Crystal & Symmetry & Theory & Result \\
\hline
CoGaAl$_2$ & Pnma & r2SCAN & density 5.38 g/cc; energy relative to competing phases 42 meV/atom; cohesion energy 3.97 eV atom⁻¹; density of states at the Fermi energy 0.25 per eV per atom \\
Zr$_2$PtSb$_4$ & P2$_1$/m & r²SCAN+rVV10 & density 8.99 g/cc; energy relative to competing phases 86 meV/atom; cohesion energy 4.85 eV atom⁻¹; density of states at the Fermi energy 0.31 per eV per atom \\
Ag$_3$InHfO$_5$ & P2$_1$/m & r2SCAN & density 6.53 g/cc; energy relative to competing phases 179 meV/atom; cohesion energy 4.66 eV atom⁻¹ \\
monoclinic Mn2BiSmSi2O10 & C2 & r2SCAN & density 6.05 g/cc; energy relative to competing phases 15 meV/atom \\
Ta$_2$SbO$_7$ & Pna2$_1$ & r²SCAN+rVV10 & density 8.12 g/cc; energy relative to competing phases 12 meV/atom; cohesion energy 6.59 eV atom⁻¹ \\
NaLuGe & Pnma & r2SCAN & density 5.91 g/cc; energy relative to competing phases 101 meV/atom; cohesion energy 3.57 eV atom⁻¹ \\
Nb$_3$SbS$_6$ & P$\bar{6}$m2 & r²SCAN+rVV10 & density 4.74 g/cc; energy relative to competing phases 4 meV/atom; cohesion energy 5.28 eV atom⁻¹; density of states at the Fermi energy 0.32 per eV per atom \\
Y$_2$Nb$_2$O$_7$ pyrochlore & - & r2SCAN & density 5.76 g/cc; energy relative to competing phases 79 meV/atom; cohesion energy 7.03 eV atom⁻¹; density of states at the Fermi energy 0.03 per eV per atom \\